Compound & Symmetry & Case & Theory & Remark & Result \\
\hline
corundum (alumina) & - & N$_\text{O}$–C$_\text{O}$ center, charge +3, C1 symmetry, local vibrational mode: the highest of 2, shared by the defect's C and N & RPBE at r²SCAN's lattice & its lab check passed, but had no case like this & wave number within the harmonic approximation 1461 1/cm \\
H/Si(111) at 1 ML coverage (one H atop each surface Si) & - & band of the rock of CH3 bonded to N (mixed with the rock of CH3 bonded to C; the lower in wavenumber of 2 such; 6 modes per cell) at the reacting site after the step Si-H* + Hf(NEtMe)4 → Si-Hf(NEtMe)3* + HNEtMe, 1.2 nm² cell & rev-vdW-DF2 & the product may have lower forms & harmonic freq. (intensity-weighted avg.) 1077 1/cm \\
rutile tin dioxide & P4$_2$/mnm, #136 & H$_\text{i}$ center, charge +1, Cs symmetry, local vibrational mode: the 2nd highest of 3, a bend or wag of H across its bond to O & r2SCAN & - & wave number within the harmonic approximation 1170 1/cm; harmonic frequency with the defect's H replaced by D 850 1/cm; harmonic vibrational frequency with ¹⁸O substituted for ¹⁶O at an O site 0.99 Å from the defect H atom 1168 1/cm \\
beta-silicon nitride & - & H$_\text{i}$–C$_\text{Si}$ center, charge -3, C1 symmetry, local vibrational mode: the 3rd highest of 3 found about its light atoms, a bend or wag of H across its bond to C & r2SCAN & further local modes may be missing & wave number within the harmonic approximation 1269 1/cm; vibrational frequency in the harmonic approximation with the defect's C labelled as ¹³C rather than ¹²C 1266 1/cm; harmonic vibrational frequency with one ¹⁴N atom 1.53 Å from the defect's C replaced by ¹⁵N 1266 1/cm \\
B4 zinc oxide & - & H$_\text{i}$–Va$_\text{Zn}$ center, charge -1, Cs symmetry, local vibrational mode: the 3rd highest of 5 found about its light atoms, a bend or wag of H across its bond to O & HSE06 at r²SCAN's lattice & further local modes may be missing & wave number within the harmonic approximation 898 1/cm \\
IGZO (InGaZnO$_4$) & P2/m, #10 & O$_\text{i}$–Si$_\text{Ga}$ center, Ga and Zn ordered in rows, charge +1, C1 but nearly Cs symmetry, local vibrational mode: the 2nd highest of 4, mainly a stretch of O-Si & PBEsol at r²SCAN's lattice & its lab check passed, but had no case like this & wave number within the harmonic approximation 770 1/cm \\
4H-silicon carbide & - & O$_\text{i}$–S$_\text{C}$ center, 4H polytype, charge 0, Cs symmetry, local vibrational mode: the 2nd highest of 2, in a phonon gap & RPBE at r²SCAN's lattice & its lab check passed, but had no case like this; the structure may be metastable in r2SCAN & wave number within the harmonic approximation 688 1/cm \\
gaseous TiF(OH)⁺ & - & doublet, cation of: fluoro(hydroxo)titanium & ωB97X-D3(BJ) & - & harmonic normal-mode frequency no. 1 of 6 counted from the lowest 132 1/cm; harmonic normal-mode frequency no. 2 of 6 counted from the lowest 496 1/cm; harmonic normal-mode frequency no. 3 of 6 counted from the lowest 504 1/cm; harmonic normal-mode frequency no. 4 of 6 counted from the lowest 786 1/cm; harmonic normal-mode frequency no. 5 of 6 counted from the lowest 901 1/cm; harmonic normal-mode frequency no. 6 of 6 counted from the lowest 3852 1/cm \\
hydroxylated m-HfO$_2$($\bar{1}$11) (2.3 terminal OH and 2.3 μ-OH per nm²) & - & band of the bend of OH bonded to two Hf (the highest in wavenumber of 3 such; one mode per cell) at the reacting site after the step OH* + EtSH → SEt* + H2O, 1.3 nm² cell & PBEsol & such values missed their lab check in r2SCAN+rVV10; the product may have lower forms & wave number (harmonic) 1104 1/cm \\
hydrogen-covered 2×1 germanium (001) surface & - & band of the bend of H bonded to two Ge (mixed with the bend of GeH bonded to two Ge; the higher in wavenumber of 2 such; one mode per cell) at the reacting site after the step H* + H* → H2(g) (with both atoms from the first of two neighbouring top atoms that aren't dimerised (GeH-H and GeH-H); each site atom also has an outer H), 2.6 nm² cell & PBEsol & the product may have lower forms & wave number (harmonic) 687 1/cm \\
alpha-quartz silica & P3$_2$21, #154 & C$_\text{i}$ center, charge -1, C1 symmetry, local vibrational mode: the 2nd highest of 2, an asymmetric Si-C-Si stretch, in a phonon gap & r2SCAN & its lab check passed, but had no case like this & wave number within the harmonic approximation 1013 1/cm; vibrational frequency in the harmonic approximation with the defect's C labelled as ¹³C rather than ¹²C 992 1/cm; harmonic wavenumber ν̃ with a nearby oxygen-16 atom replaced by oxygen-18 987 1/cm \\
w-aluminum nitride & - & H$_\text{i}$–Sc$_\text{Al}$ center, charge +1, Cs symmetry, local vibrational mode: the 2nd highest of 3, a bend or wag of H across its bond to N & PBEsol at r²SCAN's lattice & - & wave number within the harmonic approximation 975 1/cm \\
bixbyite indium oxide & Ia$\bar{3}$, #206 & Va$_\text{In}$–N$_\text{O}$ center, charge +4, C1 symmetry, local vibrational mode: the 6th highest of 6 found about its light atoms, mostly of atoms other than the defect's N & r2SCAN & its lab check passed, but had no case like this; further local modes may be missing & wave number within the harmonic approximation 712 1/cm; localised-mode wavenumber in the harmonic approximation for ¹⁵N rather than ¹⁴N on the defect's N site 710 1/cm \\
clean Si0.75Ge0.25(001)-2×1 & - & band of the Si-Si stretch of SiH bonded to two Cl and Si (mixed with the motion of the slab's own bonds; symmetric Si-Cl stretch of Cl bonded to Si; one mode per cell) at the reacting site after the step SiH2Cl2(g) → SiHCl2* + H* (at the two atoms of one dimer (bare Si and bare Si)), 2.4 nm² cell & r²SCAN+rVV10 & the product may have lower forms & wave number (harmonic) 448 1/cm \\
hydroxylated monoclinic ZrO$_2$($\bar{1}$11) (bridging OH density 4.5 nm⁻²) & - & band of the bend of OH bonded to two Zr (the higher in wavenumber of 2 such; 6 modes per cell), 1.3 nm² cell & PBEsol & such values missed their lab check in r2SCAN+rVV10 & harmonic freq. (intensity-weighted avg.) 762 1/cm \\
gaseous InBr2⁺ & - & singlet, cation of: indium dibromide & ωB97X-D3(BJ) & - & harmonic normal-mode frequency no. 1 of 4 counted from the lowest 70 1/cm; harmonic normal-mode frequency no. 2 of 4 counted from the lowest 70 1/cm; harmonic normal-mode frequency no. 3 of 4 counted from the lowest 249 1/cm; harmonic normal-mode frequency no. 4 of 4 counted from the lowest 391 1/cm \\